Computed values

[DFT (r2SCAN)] NbV5Au2 [P-4m2]: bulk modulus = 166 GPa
[r2SCAN+U] ZnFe₂V₃O₁₁ [P1̄]: bulk modulus = 101 GPa
[r2SCAN+rVV10] ScIBr [R3m] (remark: the magnetic order is undecided): magnetic moment per atom = 0.33 μ_B/atom
[DFT (r2SCAN)] Ba₄TaV₃O₁₂ [Immm], (211) surface plane: surface energy = 0.99 J m⁻²
[r2SCAN+rVV10] NiGa₂Sb₃ [Imm2]: density = 5.93 g/cm3, decomposition energy (negative if stable) = 230 meV atom⁻¹, atomization energy per atom = 3.23 eV atom⁻¹, density of states at the Fermi energy = 0.55 per eV per atom
[r2SCAN+U] CaVO₂ [R3̄m]: shear modulus G = 98 GPa, modulus of elasticity in tension = 240 GPa
[r2SCAN+rVV10] V2AlAs3 [P63/mmc]: formation energy = -0.45 eV atom⁻¹
[r2SCAN+rVV10] Sc₂S₉ [C2/c]: magnetic moment per atom = 0.00 μ_B/atom
[r2SCAN+U+rVV10] MnRhO₂(SeO₃) [P1̄]: density = 5.00 g/cm3, decomposition energy (negative if stable) = 134 meV atom⁻¹
[DFT (r2SCAN)] SrInO2(NO2) [P21/c]: density = 4.79 g/cm3, decomposition energy (negative if stable) = 112 meV atom⁻¹, atomization energy per atom = 4.54 eV atom⁻¹
[r2SCAN+rVV10] In₁₀SnS₁₄ [Pm]: density = 4.89 g/cm3, decomposition energy (negative if stable) = 16 meV atom⁻¹, atomization energy per atom = 3.64 eV atom⁻¹; vs lab value: In5Sn0.5S7 (alloy, monoclinic): density = 4.89 g/cm³
[DFT (r2SCAN)] CoPd₇Si₄ [P6̄2m] (remark: the magnetic order is undecided): magnetic moment per atom = 0.04 μ_B/atom
[r2SCAN+rVV10] La₂VTe₅ [P4/mmm]: calculated Eg = 0.00 eV
[r2SCAN+rVV10] ZnAl₂SnO₆ [P1̄]: cell volume per atom = 10.9 Å³/atom
[DFT (r2SCAN)] BaYScZrO₆ [R3]: cell volume per atom = 13.9 Å³/atom
[DFT (r2SCAN)] MgIn2SiN4 [P21/m]: formation energy = -0.39 eV atom⁻¹
[DFT (r2SCAN)] LuPtIn [P6̄2m]: bulk modulus = 116 GPa
[DFT (PBEsol)] ScCr2Zn [P4/nmm], compare: mixture: GGA-PBEsol bandgap Eg = 0.00 eV
[hybrid DFT (HSE06)] Cs₈Ga₇TcO₁₆(OH)₄ [P1]: calculated minimum direct energy gap = 2.99 eV, calculated band gap including spin-orbit coupling = 2.93 eV
[r2SCAN+U] CoFeInO₄ [R3m]: spin-spiral energy gain over the lowest collinear state = 6.1 meV per magnetic atom, spin-spiral rotation angle per unit length = 369 ° per nm, modulation period of the spiral spin structure = 10 Å, deviation from collinearity of the nearest mutually rotated spins in the spin spiral = 62 °
[DFT (r2SCAN)] Er₂Fe₆Co₆P₇ [P6̄], (123̄0) surface plane: surface energy = 2.09 J m⁻²
[r2SCAN+U] FeSiO₃ orthopyroxene: largest atom-resolved magnetic moment = 3.48 μ_B, magnetization = 0.00 T, magnetic energy difference ΔE = E_other − EFM (lowest-energy other order) = -2 meV per magnetic atom
[r2SCAN+rVV10] NiScSe [Immm]: formation energy = -1.21 eV atom⁻¹
[r2SCAN+rVV10] AgInPo₂ [I4̄2d]: shear modulus G = 10 GPa, modulus of elasticity in tension = 27 GPa
[hybrid DFT (HSE06)] superfluorous phase B (Mg₁₀Si₃O₁₄F₄): calculated minimum direct energy gap = 6.99 eV
[r2SCAN+rVV10] Y2FeS4 [Pbam]: density = 4.16 g/cm3, decomposition energy (negative if stable) = 99 meV atom⁻¹, atomization energy per atom = 5.49 eV atom⁻¹
[DFT (r2SCAN)] W₅AuBi [R3m]: formation energy = 0.67 eV atom⁻¹
[DFT (r2SCAN)] Mg₃Ga₂O₆ [Pmma], without spin polarization: density = 4.71 g/cm3, atomization energy per atom = 5.10 eV atom⁻¹
[DFT (r2SCAN)] YMgFe₂ [P4/nmm]: formation energy = 0.03 eV atom⁻¹
[r2SCAN+rVV10] Ge3As6S [P2/m]: formation energy = -0.09 eV atom⁻¹
[DFT (r2SCAN)] KBa₂RuNb₂O₉ [P2/m]: density = 6.25 g/cm3, atomization energy per atom = 6.01 eV atom⁻¹, density of states at the Fermi energy = 0.101 per eV per atom
[r2SCAN+rVV10] MnGeS₃ [P2₁]: cell volume per atom = 22.5 Å³/atom